Calculated properties

When TiWCu [P4/nmm] (+2.4% biaxial strain in the (110) plane) is calculated with EAM (force field), the mean atomic volume is 16 Å³/atom.